At the PBE0-D3(BJ)//ωB97X-D3(BJ) level, the gas-phase ion-pair formation e⁻ + IrCp(py) → IrCp⁻ + pyridine⁺ + e⁻ (py: pyridine) (remark: not checked against measurements) shows a thermochemical threshold energy at 0 K of 11.45 eV.
According to HSE, S on O's site in InGaZnO4 (P2/m) (Ga and Zn ordered in rows, charge +3, spin 1/2, on the O site with 3 In and 1 Zn at a mean 2.12 Å, about C1 symmetry, nucleus: Ga with 5 O at 1.86 to 2.15 Å, 4.13 Å from the atom with the most spin) (remark: this charge is never the stable one; the isotropic part lacks core polarization) has an isotropic ⁶⁹Ga hyperfine coupling a of -4.40 MHz and an axial ⁶⁹Ga hyperfine coupling b (A∥ = a + 2b) of -0.22 MHz.
At the transition-state theory with Eckart tunneling on CCSD(T)//ωB97X-D3(BJ) level, the gas-phase ligand-exchange reaction AlCl3 + SiH(CH3)3 → AlHCl2 + SiCl(CH3)3 (remark: not checked against measurements) shows a log10 of the rate constant in cm³ molecule⁻¹ s⁻¹ (100 °C, high-pressure limit) of -21.5, a log10 of the rate constant in cm³ molecule⁻¹ s⁻¹ (200 °C, high-pressure limit) of -20.0, a log10 of the rate constant in cm³ molecule⁻¹ s⁻¹ (300 °C, high-pressure limit) of -19.0 and a log10 of the rate constant in cm³ molecule⁻¹ s⁻¹ (400 °C, high-pressure limit) of -18.3.
According to HSE06-D3//r2SCAN+rVV10, GaMe3 adsorbed on Si0.5Ge0.5(100)-(2×1), with one Cl on each dimer atom (coverage 0.82 per nm², reacted: split into GaC2H6Cl (with Cl from the surface, on Cl) and CH3 (on Ge), 1 Ga-C bond opened) (remark: not checked against measurements; one random arrangement of the alloy; other products may be lower) has a reactive adsorption energy from the gas (negative if exothermic) of -1.36 eV.
According to DD-RSH-CAM, the W interstitial in zinc-blende AlP (remark: a lower state may be missing; this method missed its lab check on levels) has a zero phonon line (hole capture at charge 0) of 1.46 eV, a relaxation energy (hole capture at charge 0) of 0.19 eV, a mean phonon energy (hole capture at charge 0) of 45 meV, a lower bound on the Huang Rhys factor (hole capture at charge 0) of 4.2, a classical barrier to nonradiative capture (hole capture at charge 0) of 2.12 eV and an emission peak if radiative (hole capture at charge 0) of 1.27 eV.
At the PBEsol (partly with r2SCAN force constants) + T-matrix and Boltzmann transport level, a Si atom occupying an In lattice site in bixbyite In2O3 (Ia-3) (S6-symmetric In site, charge +1, no free-carrier scattering, 1e20 defects/cm³) (remark: the same calculation in r2SCAN missed its lab check on dopants that give free carriers) shows a lattice thermal conductivity at 300 K (with only the defect's mass change) of 12.3 W/(m K).
At the r²SCAN level, the monoclinic P21/c phase of ZrO2 with 3.12% uncompensated vacancies on the O sublattice (clamped to the polar phase's (111) plane at +2% biaxial strain, in its own lowest orientation, Zr32O62 cell) (remark: not checked against measurements) shows a mean static permittivity (at fixed strain) of 22.0, a static permittivity normal to the film (at fixed strain, with its long axis at about 55° to the film's normal, its twofold axis at about 55° to the film's normal and the normal within its obtuse angle) of 22.4, a mean optical permittivity of 5.61, a lowest principal static permittivity (at fixed strain) of 18.4, a middle principal static permittivity (at fixed strain) of 23.6 and a highest principal static permittivity (at fixed strain) of 23.9.
According to CCSD(T)//ωB97X-D3(BJ), electron-impact ion-pair formation from gas-phase Si(O)H(OH) giving SiH(OH)⁺ and O⁻ (remark: not checked against measurements) has a thermochemical threshold energy at 0 K of 13.64 eV.
According to PBEsol ΔSCF on r2SCAN geometries, a silicon–oxygen divacancy in zircon (O4SiZr) (charge -2, atom: Zr with 7 O at 1.97 to 2.31 Å, 2.4 Å from the defect) (remark: such values missed their lab check, which had only other elements) has a core-level Zr 3d binding-energy shift (relative to the perfect crystal) of -0.88 eV.
According to transition-state theory on rev-vdW-DF2//r2SCAN+rVV10, the reaction O-Hf(NEtMe)3* + H2O2 → O-Hf(NEtMe)2(OOH)* + HNEtMe (co-reactant's ligand exchange; following O-H* + Hf(NEtMe)4 → O-Hf(NEtMe)3* + HNEtMe; the grafted Hf is bonded to one O and one OH of the surface) on α-cristobalite SiO2(101) with 4.9 single silanols per nm² (1.63 nm² cell) (remark: r2SCAN+rVV10 missed its lab check on barriers; a barrierless path may exist) has a log10 of the rate constant of crossing the barrier in s⁻¹ (from the adsorbed state, 100 °C) of 11.2, a log10 of the rate constant of crossing the barrier in s⁻¹ (from the adsorbed state, 200 °C) of 11.4, a log10 of the rate constant of crossing the barrier in s⁻¹ (from the adsorbed state, 300 °C) of 11.5 and a log10 of the rate constant of crossing the barrier in s⁻¹ (from the adsorbed state, 400 °C) of 11.6.
At the HSE06 on r2SCAN geometries level, a Ga atom (neighbours O at 1.84, 1.86, 1.91 and 1.93 Å; nearest metal Ga at 3.23 Å; 4.41 Å from the defect) at an O vacancy (charge +1; the missing O was bonded to 3 In and 1 Ga; nearest metals Ga at 1.8 Å, In at 2.3 Å, In at 2.6 Å, In at 2.7 Å and Ga at 3.6 Å) in indium gallium oxide (amorphous, 1 In per 1 Ga) (remark: not checked against measurements; a learned potential made the glass; this method's Ga and In couplings were 30 to 70% too small in two measured radicals; the isotropic part lacks core polarization; this form is never the stable one in HSE06) shows an isotropic ⁶⁹Ga hyperfine coupling of 91.0 MHz, a principal ⁶⁹Ga hyperfine value (smallest in size) of 87.0 MHz, a principal ⁶⁹Ga hyperfine value (middle in size) of 88.0 MHz and a principal ⁶⁹Ga hyperfine value (largest in size) of 99.0 MHz.
According to rev-vdW-DF2//r2SCAN+rVV10, an inhibitor layer of methanesulfonic acid (bound by MeSO3H → CH3SO3* + ½ H2) on clean ruthenium (0001) surface (1.57 nm² cell) (remark: r2SCAN+rVV10 missed its lab check on layers' densities and losses) has a reaction energy per added molecule (from 0 to 0.6 per nm²) of -1.87 eV, a reaction energy per added molecule (from 0.6 to 1.3 per nm²) of -1.85 eV, a reaction energy per added molecule (from 1.3 to 1.9 per nm²) of -1.81 eV, a reaction energy per added molecule (from 1.9 to 2.5 per nm²) of -1.80 eV, a reaction energy per added molecule (from 2.5 to 3.2 per nm²) of -1.71 eV and a reaction energy per added molecule (from 3.2 to 3.8 per nm²) of -1.72 eV.
According to rev-vdW-DF2, a bilayer of α-In2Se3-type Ga2Se3 (fourfold side down) sliding from AbBcA BcCaB to AbBcA CaAbC stacking (sites lettered from the bottom, anions in capitals) (remark: not checked against measurements; rough, as the gap is nearly or fully closed; sensitive to the choice of valence shells) has an interlayer binding energy (in AbBcA BcCaB stacking) of 17.19 meV/Å² and a peak interlayer shear stress (out of AbBcA BcCaB stacking) of 365 MPa.
At the r²SCAN level, a W atom occupying a Mo lattice site in MoSi2 (I4/mmm) shows a relaxation volume (225-site supercell) of 0.1 Å³, a distance from the defect atom to the nearest Si atom of 2.61 Å and a Bader charge of the W defect atom of 0.07 e.
At the r2SCAN+rVV10 on rescaled rev-vdW-DF2 geometries level, Si-terminated C49-TiSi2(021) with one Ti atom 4.2 Å below the surface replaced by Br (axes a < c < b, Br relaxes off the site) (remark: the same calculation in rev-vdW-DF2 missed its lab check on pure metals; the real surface would probably be partly covered by its own adatoms; reference state: metastable, as a structure with a displaced host atom lies over 1 eV lower) shows a segregation energy (from the like site 4.5 Å deep, negative if this site is favored) of 0.15 eV.
At the DD-r2SCAN level, Nb on Hf's site in monoclinic HfO2 (P21/c) (net spin 0 μB at charge +1 and 1 μB at charge 0) shows a mass-weighted displacement ΔQ between the charge states (+1/0) of 1.37 amu^½ Å and a largest displacement of an atom between the charge states (+1/0) of 0.10 Å.
According to r2SCAN+rVV10//rev-vdW-DF2, a layer of adsorbed OH on the Si-terminated PtSi(011) slab (axes labelled so that b < a < c) (1.58 nm² cell) (remark: not checked against measurements; lies above a mixture of thinner and denser layers in rev-vdW-DF2) has a mean formation energy per adsorbate (2.5 per nm², against H2O(g) and H2(g)) of -1.73 eV.
At the r²SCAN level, Mn on Ag's site at the intrinsic stacking fault on (111) in Ag (Fm-3m) (remark: this method missed its lab check) shows a change in the fault energy per 1% of sites (estimated for a dilute random solution) of 0.3 mJ/m².
At the LDA level, a bilayer of α-In2Se3-type Ga2S3 (fourfold side down) on α-In2Se3-type Ga2S3 (fourfold side up) in AcBbA BcCaB stacking (sites lettered from the bottom, anions in capitals) (remark: not checked against measurements) shows an interlayer spacing between the facing atomic planes of 3.024 Å, an electrostatic potential step (vacuum above minus below) of -15.6 mV, an interlayer shear mode of rigid layers of 16.2 cm-1, an interlayer breathing mode of rigid layers of 28.3 cm-1 and a mean electrostatic potential at the upper layer's atoms minus the lower's of -17.7 mV.
According to binary-encounter-Bethe (BEB) theory on Hartree-Fock orbitals with an ωB97M-V threshold, gaseous TeOF3 (name: trifluorooxotellurium) (remark: not checked against measurements) has a total electron-impact ionization cross section at 15 eV of 0.104 Å², a total electron-impact ionization cross section at 20 eV of 0.791 Å², a total electron-impact ionization cross section at 30 eV of 3.04 Å², a total electron-impact ionization cross section at 50 eV of 5.56 Å², a total electron-impact ionization cross section at 70 eV of 6.65 Å² and a total electron-impact ionization cross section at 100 eV of 7.14 Å².
At the r2SCAN+rVV10//rev-vdW-DF2 level, Rh(CH2CHCH2)3 adsorbed on Rh(111) precovered with 10.2 O per nm² (1.57 nm² cell) (remark: the same calculation in rev-vdW-DF2 missed its lab check on clean surfaces; it may split as it lands; the slab's lower magnetic state isn't used) shows a change in adsorption energy from the clean surface (positive if weaker) of -0.20 eV.
At the PBEsol ΔSCF on r2SCAN+rVV10 geometries level, a C atom (in C8H13Pt; bonded to 3 H and Pt; one of 2 alike) of the adsorbed product of the step Pt(MeCp)Me3 → Pt(MeCp)Me2* + Me* on bare Ir(111) (coverage 0.98 per nm²) (remark: its lab check passed, but had no case like this; the product may have lower forms) shows a core-level C 1s binding energy (from the Fermi level, calibrated to one measured line) of 283.13 eV.
At the rev-vdW-DF2//r2SCAN+rVV10 level, the reaction Hf(OiPr)4 → C12H27HfO4* + H* (by C-H scission; Hf(OiPr)4 = tetraisopropoxohafnium) at a full inhibitor layer of aniline (bound by aniline → C6H6N* + ½ H2; 5.4 per nm²), less one molecule per cell, on clean copper (111) surface (1.48 nm² cell) (remark: not checked against measurements) shows a transition-state energy (relative to the separated reactants) of 1.20 eV, an activation barrier (from the adsorbed state) of 1.99 eV, a shift of the transition-state energy by the inhibitor (inhibited less uninhibited surface, each at its best site) of 1.60 eV and a reaction energy (from the separated reactants to the adsorbed products) of 0.80 eV.
At the r²SCAN level, oxygen vacancy with 2 incorporated fluorine atoms near the interface of amorphous Al2O3 on amorphous InGaZnO4 (1.6 Å into the amorphous InGaZnO4 from interface 2) (remark: one site in one model; not checked against measurements) shows a binding energy (positive if bound) relative to 2 free F atoms (charge 0 before and after) of 9.34 eV.